First-principles data

crystal & case & method & remark & initial-state O 1s core-level binding energy shift relative to the O average in the defect-free film [eV] & initial-state O 1s core-level binding energy shift relative to the same atom in the defect-free structure [eV] \\
\hline
low-density non-crystalline InGaZnO$_{4}$ (mass density 5.53 g/cm³) & O atom (bonded to 2 In and 2 Ga; 3.20 Å from the defect) at an O vacancy holding two H (charge +2; as one H on metal and a hydroxyl; the missing O was bonded to 2 In and 1 Zn; nearest metals In at 2.1 Å, In at 2.1 Å, Zn at 2.6 Å, Zn at 3.6 Å and Zn at 3.6 Å) & DFT (r2SCAN) & not checked against measurements; a learned potential made the glass; without the cell's charged background, about 0.2 eV higher per unit of positive charge; with the core hole its sign may differ & 0.65 & 0.05 \\